Calculated properties

Within HSE06 hybrid DFT, tetragonal AlGaSe5 [I-4] is found to have a lowest optical phonon at the zone centre (negative if imaginary) of 76.47 cm⁻¹.
Within DFT (PBEsol), In2Ga2AlSb5 [R3m] is found to have a lowest optical phonon at the zone centre (negative if imaginary) of 26.45 cm⁻¹.